gaseous BaI⁻, singlet, anion of: barium monoiodide by ωB97X-D3(BJ) → charge on the Ba atom from Hirshfeld population analysis (HPA) -0.49 e, charge on the I atom from Hirshfeld population analysis (HPA) -0.51 e